DFT results

Crystal & Symmetry & Case & Method & Remark & Result \\
\hline
two-atom system of uncharged V and Lu in free space & - & stationary V atom bombarded by Lu at the stated lab energy, classical treatment, repulsive wall only, lowest state found & scalar-relativistic r2SCAN & not checked against measurements & S$_{n}$ at 443 eV 605 eV Å²; S$_{n}$ at 1330 eV 1170 eV Å²; S$_{n}$ at 4435 eV 2250 eV Å²; S$_{n}$ at 13304 eV 3640 eV Å² \\
gas-phase dissociative ionization e⁻ + InMe2Br → InMeBr⁺ + CH3 + 2 e⁻ & - & - & B2GP-PLYP-D3(BJ)//ωB97X-D3(BJ) & not checked against measurements & thermochemical reaction threshold ΔE(0 K) 9.37 eV \\
clean Ir(111) surface & - & surface Ir atom (bonded to H and 9 Ir; level with the adsorbate-free surface's top heavy atom; one of 2 alike) beside reacted SiH3Cl (split into ClSi (on Ir) and 3 × H (on Ir)), coverage = 0.98/nm2 & r2SCAN ΔSCF on r2SCAN+rVV10 geometries & its lab check passed, but had no case like this; other products may be lower & iridium 4f7/2 electron binding energy below the Fermi level after calibration against a single experimental peak 60.35 eV; binding energy offset of the iridium 4f7/2 photoemission peak from the substrate's own peak -0.46 eV; Ir 4f7/2 core-level shift excluding final-state screening, relative to the same line of the substrate -0.47 eV; final-state term of ΔE$_{B}$(Ir 4f7/2) relative to the substrate peak 0.01 eV \\
molybdenum monophosphide (MoP) & P$\bar{6}$m2 & unsupported (0001) film with a thickness of 1.11 nm, made, 7 atomic layers, Mo-terminated on both sides, ordered F adlayer of 5.5 atoms/nm² on the top surface, T = 300 K, transport along [11$\bar{2}$0], projected onto atomic spheres & r2SCAN meta-GGA & magnetic here, unlike the bulk, perhaps spuriously; functionals differ widely on its moments & fraction of the ballistic conductance carried by the adsorbed F atoms 0.8 %; proportion of the total ballistic conductance G$_{bal}$ in atomic plane 1 from the top (a plane of molybdenum) 28.7 %; proportion of the total ballistic conductance G$_{bal}$ in atomic plane 2 from the top (a plane of phosphorus) 0.9 %; proportion of the total ballistic conductance G$_{bal}$ in atomic plane 3 from the top (a plane of molybdenum) 21.7 %; proportion of the total ballistic conductance G$_{bal}$ in atomic plane 4 from the top (a plane of phosphorus) 0.9 %; proportion of the total ballistic conductance G$_{bal}$ in atomic plane 5 from the top (a plane of molybdenum) 23.5 % \\
clean TiN(100) surface & - & reaction [C4H9S]* + WF6 → F* + [C4H9S]WF5 at a full inhibitor layer of butanethiol (bound by BuSH → C4H9S* + ½ H2; 5.6 per nm²), 1.78 nm² supercell, gas pressure 10 Pa & transition-state theory on r2SCAN+rVV10 & not checked against measurements; from a constrained structure, not a true saddle; in the adsorbed product the ligand only bridges to the surface; other bonds change too; the constraint may raise the top; the reference layer relaxed to a lower form; the top may be a constrained point on the way into the layer; with estimated vibrations & common logarithm of the rate coefficient for the reverse process (per second) at 400 °C 8.6 \\
tetragonal tungsten silicide & - & structure optimized with r2SCAN & HSE06 hybrid DFT & - & average Fermi velocity 8.69 ×10⁵ m/s \\
rutile TiO$_{2}$ codoped with 1 In_Ti and 1 Cl_O per 8 f.u. & - & lowest-energy arrangement identified, zero stress, space group Cm (No. 8) & DFT (PBEsol) & not checked against measurements & lowest zone-center optical phonon frequency of the 24-atom cell without LO-TO splitting 49 cm^-1; max. optical phonon freq. at Γ (24-atom cell, no NAC) 786 cm^-1 \\
a-SrTiO$_{3}$ & - & reaction Ti-O + H2O → Ti-OH + H-O of one molecule with one Ti-O bond, single reaction site chosen for low E$_{product}$, 1.96 Å bond, first shell of attacked Ti: 5 O, of leaving O: 2 Ti and 1 Sr, θ at O = 103° and 121° relative to the bond & rev-vdW-DF2 on r2SCAN+rVV10 geometries & the same calculation in r2SCAN+rVV10 missed its lab check on reaction energies; a learned potential made the glass; other bonds change too; the search is unsure in glasses with a metal; the attacked bond doesn't fully break & energy of reaction from the separated gas molecule and glass, negative when energetically favored -1.15 eV \\
initially bare Si(100), with buckled dimers (p(2×2)), after adsorbing 13.5 Br per nm² & - & removal of one surface atom as SiBr4(g), 1.18 nm² cell & rev-vdW-DF2//r2SCAN+rVV10 & not checked against measurements; a rebuilt layer, which a real surface needn't reach; an upper bound & lowest removal energy found among the sites, with any ligands supplied by the surface 1.16 eV \\
the gas-phase reaction SiI3N(CH3)2 → CH3NCH2 + SiHI3 & - & - & CCSD(T)//PBE0-D3(BJ) & not checked against measurements & ΔH$_{r}$(T = 298 K) 163.2 kJ/mol \\
an isolated pair of neutral Be and Ir atoms & - & lowest electronic state found, relative to the separate atoms & scalar-relativistic r2SCAN & not checked against measurements & two-body interaction energy at 0.45 Å separation 670.2 eV; two-body interaction energy at 0.5 Å separation 488.2 eV; two-body interaction energy at 0.6 Å separation 273.2 eV \\
aqueous cleavage of the Si-N bond of Si(NH2)3-N(SiH3)2 (a cluster model of silicon nitride) by acetic acid & - & explicit solvation by 3 further H2O, 1 mol dm⁻³ etchant, by an associative mechanism & ωB97M-V/SMD//B3LYP-D4 & this method missed its lab check & E$_{el}$(reactant complex) − E$_{el}$(separated reactants) -50.2 kJ/mol; TS1 electronic energy relative to the free reactants (Si-O bond forms) -17.0 kJ/mol; electronic energy of intermediate 1 (adduct) referenced to the infinitely separated reactants -58.1 kJ/mol; TS2 electronic energy (3 × H transfer, vs. free reactants) -12.4 kJ/mol; electronic energy ΔE of intermediate 2 (adduct) referenced to the free reactants -124.1 kJ/mol; electronic energy of TS3 (Si–O bond formation) relative to separated reactants -76.5 kJ/mol \\
hafnium(IV) silicate (HfSiO$_{4}$) & I4$_{1}$/amd & complex of a vacancy on the hafnium sublattice and a vacancy on the oxygen sublattice, charge -3, spin 1/2, about Cs symmetry, nucleus: Hf with 7 O at 1.97 to 2.28 Å, 3.11 Å from the atom with the most spin & r2SCAN on HSE06 geometries & the isotropic part lacks core polarization & Hf-177 isotropic HFCC 2.72 MHz; b(¹⁷⁷Hf) in A∥ = a + 2b 2.41 MHz \\
an α-In2Se3-type monolayer of In2Se3 & - & at +4% biaxial strain, relaxed from a polar start, fourfold metal below and sixfold above & r2SCAN meta-GGA & not checked against measurements & VBM energy with the top-side vacuum level set to zero -6.850 eV; E$_{CBM}$ − E$_{vac}$ (top side) -5.887 eV \\
tetragonal ZrO$_{2}$:Si (P42/nmc, Si at 6.25% of cations) & - & lattice-matched to the polar phase's (111) plane under -3% biaxial strain, own minimum-energy orientation, cation disorder from a single Zr$_{30}$Si$_{2}$O$_{64}$ SQS & r2SCAN+rVV10 & this method missed its lab check; the tetragonal cell is distorted, and is tetragonal only on average & orientationally averaged static dielectric constant, clamped cell 31.4; zero-frequency out-of-plane permittivity, strain-clamped, with the fourfold axis roughly 55° from the film normal 34.3; smallest principal component of the clamped static dielectric tensor 19.2; intermediate principal component of the static permittivity tensor (clamped) 32.1; largest principal static dielectric constant at fixed strain 42.8 \\
transition state 2 for aqueous-phase rupture of the Si–N bond by H₂O with H$_{3}$PO$_{4}$ assistance in a Si(NH$_{2}$)(OH)$_{2}$-N(SiH$_{3}$)$_{2}$ cluster representing silicon nitride & - & 3 further explicit waters, etchant at 1 mol/L, associative path; at this point: H transfer & ωB97M-V/SMD//B3LYP-D4 & - & Wiberg bond index of the Si–N bond to the leaving group 0.68; charge of the central Si in Knizia's intrinsic atomic orbital scheme 1.80 e; intrinsic atomic orbital (IAO) charge of the departing nitrogen -1.34 e \\
cubic diamond (carbon) & - & substitutional iridium dopant, charge state +1, free-carrier scattering neglected & HSE06 (partly with r2SCAN force constants) + T-matrix and Boltzmann transport & the same calculation in r2SCAN missed its lab check on dopants that give free carriers; rough, as it's largely extrapolated to long waves; from a small supercell, whose images affect the defect strongly & κ$_{ph}$ (T = 300 K, n$_{def}$ = 1 × 10²¹ cm⁻³) 98.9 W m-1 K-1 \\
wet-chemical scission of the tin silicate model compound Si(OH)$_{3}$–OSn(OH)$_{3}$ at its Si–O linkage by F⁻ in aqueous medium & - & explicit solvation by 3 further H2O, 1 mol dm⁻³ etchant, by an associative mechanism & PBE0-D3(BJ)/SMD//B3LYP-D4 & this method missed its lab check; includes the metal's uptake of water; the metal may hold too few waters; forms with a further bridge, which can be much lower, were left out & Gibbs free energy of the reactant complex relative to the separated reactants at 25 °C -47.1 kJ/mol; first transition-state free energy referenced to the reactants at infinite separation (silicon–fluorine bond formation, 25 °C) 10.1 kJ/mol; relative free energy ΔG of the adduct IM1 at 25 °C (separated reactants taken as zero) 4.7 kJ/mol; G(TS2, 2 H transfers) − G(separated reactants) at 25 °C 13.9 kJ/mol; free energy of intermediate 2 (an adduct) with respect to the isolated reactants at 25 °C -16.5 kJ/mol; G(TS3, Si-O breaking) − ΣG(isolated reactants) at 25 °C -4.8 kJ/mol \\
N at the Σ9 (221)[1-10] symmetric tilt grain boundary in bcc Mo & - & 1.12 solute atoms per nm² & RPBE & the same calculation in r2SCAN missed its lab check & lowest segregation energy E$_{seg}$,min with respect to the most stable solute site in bulk Mo (negative if bound) -2.21 eV \\
gas-phase reaction NiCl2(NH3) → NiCl2 + NH3 & - & - & r2SCAN-D4//PBE0-D3(BJ) & this method missed its lab check & bond-breaking enthalpy at 298 K 116.3 kJ/mol \\
beta-gallium sesquioxide & - & complex of the oxygen self-interstitial and the oxygen self-interstitial, charge +1, spin 1/2, about C1 symmetry, nucleus: Ga with 6 O at 1.91 to 2.04 Å, 2.02 Å from the atom with the most spin & DD-PBE0 on HSE06 geometries & this charge is never the stable one; the isotropic part lacks core polarization & Fermi contact term for ⁶⁹Ga -30.8 MHz; dipolar hyperfine coupling T(⁶⁹Ga) (A∥ = A$_{iso}$ + 2T) 1.59 MHz \\
gas-phase dissociative ionization e⁻ + ZrCl(NMe2) → Zr(NMe2)⁺ (rearranged) + Cl + 2 e⁻ & - & - & PBE0-D3(BJ)//ωB97X-D3(BJ) & not checked against measurements; a ground state's spin is unsure & thermochemical reaction threshold ΔE(0 K) 10.91 eV \\
CF3 adsorbed on Cu(111) & - & - & rev-vdW-DF2 & - & shortest C–Cu bond length between adsorbate and surface 1.99 Å; length of the F–C bond in the adsorbed state 1.38 Å \\
C-doped Ru(10$\bar{1}$0) (one substitutional dopant, site 0.7 Å below the surface) & - & C shifts off the site during geometry optimization & RPBE on rescaled rev-vdW-DF2 geometries & the same calculation in rev-vdW-DF2 missed its lab check on pure metals & C-on-Ru formation energy E$_{form}$ (chemical potentials: gas-phase CH$_{4}$ − 2 H$_{2}$ for C, elemental solid for Ru) 3.10 eV; segregation energy relative to the equivalent site 4.6 Å below the surface (negative if this site is favored) -1.58 eV \\
alpha-quartz SiO2 & P3221 & C on Si's site next to Zr on Si's site, charge 0, C1 symmetry, local vibrational mode: the highest of 5, in a phonon gap & PBEsol at r2SCAN's lattice & its lab check passed, but had no case like this; the structure may be metastable in r2SCAN & harmonic frequency ω 1011 cm^-1 \\
Bi5Cu4S10 & C2/m & r2SCAN structure, axes b < c < a & PBEsol + Boltzmann transport with a constant mean free path & the same calculation in r2SCAN missed its lab check; so anisotropic that a polycrystal's value can lie far from the mean & apparent charge-carrier density from the modulus of the mean Hall constant at 295 K 0.380 ×10²² cm⁻³; μ$_{H}$(295 K) per nm of mean free path 2.62 cm2/V·s \\
a-InGaZnO$_{4}$ obtained at a quenching rate of 3 K ps⁻¹ & - & O atom (bonded to 1 In, 1 Ga and 1 Zn; 3.83 Å from the defect) at interstitial H (charge -1; as a hydroxyl; nearest metals Ga at 2.3 Å, Zn at 2.5 Å, Zn at 2.6 Å, In at 3.0 Å and Zn at 3.1 Å) & HSE06 on r2SCAN geometries & such values missed their lab check; a learned potential made the glass; it may ionize in a larger cell; metals trap two of the electrons, and in HSE06 such forms are almost never as stable as charge +1 & C_Q(¹⁷O) 6.04 MHz \\
vapor-phase conversion of RuF5 and SiH3 into RuF4 and SiH3F by an abstraction mechanism & - & - & ωB97X-D3(BJ) & - & 298 K reaction entropy at 1 bar 3.9 J/(mol K); reaction zero-point energy change ΔE$_{ZPE}$ 8.3 kJ/mol \\
amorphous multicomponent oxide with In, Ga and Zn cations in a mole ratio of 3:1:2 & - & Zn atom (bonded to 4 O; 3.62 Å from the defect) at interstitial H (charge +1; as a hydroxyl; nearest metals Zn at 2.4 Å, In at 2.7 Å, In at 2.7 Å, In at 2.7 Å and Ga at 3.4 Å) & r2SCAN meta-GGA & not checked against measurements; a learned potential made the glass; without the cell's charged background, about 0.2 eV higher per unit of positive charge; with the core hole its sign may differ & Zn 1s binding energy shift without final-state effects, relative to the Zn average in the defect-free film 0.09 eV; initial-state Zn 1s core-level shift (CLS) from the same atom's binding energy in the pristine structure 0.11 eV \\
the gas-phase dissociation W(OMe)4 → W(OMe)3 + OCH3 & - & - & ωB97M-V//ωB97X-D3(BJ) & not checked against measurements & bond cleavage energy at 0 K 4.06 eV \\
BN & F-43m & antiphase boundary on (112), mean of two inequivalent boundaries & PBEsol on r2SCAN geometries & not checked against measurements; the two boundaries charge each other, so it depends on their spacing & fault energy per unit area 7387 mJ/m² \\
δ-ZnCl$_{2}$(100) surface & - & reaction Zn* + 2 Cl* + en(g) → Zn vacancy + ZnCl2(en)(g) (en = ethylenediamine) at a top Zn atom (originally bonded to 4 Cl), in-plane supercell area: 1.82 nm2 & r2SCAN+rVV10 & not checked against measurements & overall reaction energy, normalized per atom removed 0.78 eV \\